Computed values

[DFT-HSE06] zinc-blende GaAs, beryllium-vacancy pair (Be_Ga–V_As), charge -1, spin 1/2, about Cs symmetry, nucleus: As with 4 Ga at 2.44 to 2.52 Å, 5.95 Å from the atom with the most spin, mean of 2 alike (remark: this charge is never the stable one; the isotropic part lacks core polarization; in a test radical the isotropic part was over 25% off the all-electron value): ⁷⁵As isotropic hyperfine coupling constant a_iso = 118 MHz, axial hyperfine interaction parameter b for ⁷⁵As (where A∥ = a + 2b) = 7.49 MHz